amorphous InGaZnO₄, In atom (bonded to 6 O at 2.07 to 2.43 Å), defect-free, melt-quenched sample 8
functional: r2SCAN with semicore states
remark: such values missed their lab check, which had only other elements; a learned potential made the glass
quadrupole coupling C_Q of ¹¹⁵In: -298 MHz

amorphous In-Ga-Zn oxide (In:Ga:Zn = 10:1:1), In atom (bonded to 5 O at 2.05 to 2.29 Å), defect-free, quenched sample 1
functional: HSE06 on r2SCAN geometries
remark: such values missed their lab check, which had only other elements; a learned potential made the glass
quadrupole coupling C_Q of ¹¹⁵In: 204 MHz